First-principles data

r²SCAN+rVV10//rev-vdW-DF2 predicts that the reaction AlH2(Me-amd)* → AlH(Me-amd)* + H* on Al/Ni-terminated NiAl(110) (Me-amd: N,N'-dimethylacetamidinate) (remark: this method puts whole depositions too far uphill) has a reaction energy (each species adsorbed separately) of -0.21 eV.
ωB97M-V//ωB97X-D3(BJ) predicts that gaseous Zr(vinyl)Cl3 (name: trichloro(vinyl)zirconium) has a Zr 4d share of the extra electron's orbital in the relaxed anion of 70 %, a C 2p share of the extra electron's orbital in the relaxed anion of 11 %, a Cl 3p share of the extra electron's orbital in the relaxed anion of 10 %, a share of the extra electron's orbital in the relaxed anion that lies outside the free atoms' occupied shells of 7 % and a root-mean-square radius of the extra electron's orbital in the relaxed anion of 1.8 Å.
ωB97M-V//r²SCAN+rVV10 gives (dimethylamino)trimethylsilane adsorbed on amorphous Si2N2O functionalized with NH2 at 1.7/nm², OH at 3.4/nm² and NH at 3.4/nm² (1.18 nm² cell) (remark: not checked against measurements; one patch of a glass that a learned potential made; the slab has a lower form) a molecular adsorption energy (negative if bound) of -0.83 eV.
a mean-field microkinetic model on optB88-vdW//rev-vdW-DF2 (worse than guessing on published processes) gives thermal Rh ALD (precursor: Rh(C2H4)2(acac), reactant: NH3, substrate: Rh(211)) (doses: 10 Pa for 2 s then 100 Pa for 10 s, with 5 s purges, acac: acetylacetonate) (remark: this model missed its lab check; every site acts as a step edge in the model; the model has no sink for the precursor's carbon, so any that stays limits growth; saturation is unsure, as dense layers rebuild the surface) a lowest temperature of the ALD window (scanned from 50 to 400 °C) of 350 °C.
r²SCAN-D4/SMD//B3LYP-D4 gives the aqueous oxidation of the Ge-H bond of GeH(GeH3)2-H (a cluster model of germanium) by H2O2 with F⁻ (3 further explicit waters, etchant at 1 mol/L, its parts already together, one-step oxidation) (remark: this method missed its lab check; the change with temperature is unreliable; B3LYP-D4 and ωB97M-V disagree, so the saddle may be misplaced; ωB97M-V's barriers for Ge and SiGe are far above those from measured etch rates) a log10 of the Eyring rate per bond in s⁻¹ (80 °C, 1 mol/L of preassociated etchant) of -2.0.
HSE06 gives tetragonal Au3 Ge1 Sr1 (space group P4/nmm, #129) (r2SCAN structure) a product ρλ of resistivity and mean free path (constant mean free path, along a) of 16.2 ×10⁻¹⁶ Ω m², a product ρλ of resistivity and mean free path (constant mean free path, along c) of 11.2 ×10⁻¹⁶ Ω m² and a product ρλ of resistivity and mean free path (constant mean free path, from the conductivity's mean over directions) of 14.1 ×10⁻¹⁶ Ω m².
rev-vdW-DF2//r²SCAN+rVV10 gives Hf(OEt)4 adsorbed on Si0.5Ge0.5(100)-(2×1), with one H on each dimer atom (coverage 0.41 per nm², reacted: its Hf on 1 Ge, 1 of its O on 1 Si, inserted into a surface bond, and in the surface 1 Ge-Si bond opened) (remark: not checked against measurements; one random arrangement of the alloy; counts from the monomer, though the vapour can be largely dimers; other products may be lower) a reactive adsorption energy from the gas (negative if exothermic) of -0.71 eV.
PBEsol ΔSCF on r²SCAN+rVV10 geometries predicts that a C atom (in C7H19HfN2O; bonded to 3 H and O) of the adsorbed product of the step O-Hf(NEtMe)3* + MeOH → O-Hf(NEtMe)2(OMe)* + HNEtMe (earlier: Hf(NEtMe)4 binds at O-H and loses NEtMe as HNEtMe) on OH-terminated α-cristobalite SiO2(101) bearing 4.9 single Si–OH groups per square nanometer (coverage 0.61 per nm²) (remark: its lab check passed, but had no case like this; the product may have lower forms) has a core-level C 1s binding energy (from the vacuum level of the adsorbate-free surface, calibrated to one measured line) of 291.54 eV.
r²SCAN+rVV10 gives a polar o-phase (Pca21) Hf0.5Zr0.5O2 (110) film with 5 layers of metal ions and vacuum on both sides (polar axis c, Hf and Zr in alternate planes, bare) (remark: not checked against measurements) a mean bond length in cation layer 1 (counted from the face with the higher vacuum level) of 2.016 Å, a mean bond length in cation layer 2 (counted from the face with the higher vacuum level) of 2.135 Å, a mean bond length in cation layer 3 (counted from the face with the higher vacuum level) of 2.135 Å, a mean bond length in cation layer 4 (counted from the face with the higher vacuum level) of 2.132 Å and a mean bond length in cation layer 5 (counted from the face with the higher vacuum level) of 2.069 Å.
r²SCAN on HSE06 geometries predicts that a vanadium interstitial defect in diamond cubic Si (charge +1, spin 2, about D2d symmetry, nucleus: Si with 4 Si at 2.35 to 2.42 Å and 1 V at 2.75 Å, 2.75 Å from the atom with the most spin, mean of 2 alike) (remark: the ground state is unsure) has a net spin on the atom (in its Voronoi cell) of 0.082 electrons.
PBEsol predicts that sodium diffusing interstitially in 4H-SiC (space group P6_3mc, #186) (path: the lowest for long-range travel within one plane, charge +1) (remark: not checked against measurements) has a lowest principal value of the saddle's elastic dipole less the ground state's orientation average (positive if it expands the crystal) of -4.7 eV, a middle principal value of the saddle's elastic dipole less the ground state's orientation average (positive if it expands the crystal) of -2.2 eV and a highest principal value of the saddle's elastic dipole less the ground state's orientation average (positive if it expands the crystal) of 20.5 eV.
ωB97M-V/SMD//B3LYP-D4 with no outer waters predicts that the displacement of H2O from [Fe(NH3)5(H2O)]³⁺ by NH3 to form [Fe(NH3)6]³⁺ in aqueous solution (remark: this method missed its lab check; the method's mean absolute error on like measurements is 8.1 log units) has a log10 of the binding constant at 25 °C of 6.3 and a standard Gibbs energy of reaction at 25 °C of -36.1 kJ/mol.